Calculations on an H atom (neighbours Ga at 1.74 Å (which has 4 O), Zn at 1.79 Å (4 O); nearest O at 2.45 and 2.48 Å) at an O vacancy holding one H (charge 0; as H on metal; the missing O was bonded to 2 In and 1 Zn; nearest metals In at 2.0 Å, In at 2.0 Å, Zn at 2.2 Å, Ga at 2.9 Å and Ga at 3.0 Å) in a-InGaZnO$_{4}$ with HSE06 on r²SCAN geometries (remark: a learned potential made the glass; it may ionize in a larger cell; this form is never the stable one in HSE06) yield a net s spin on the atom (in its PAW sphere) of 0.018 electrons.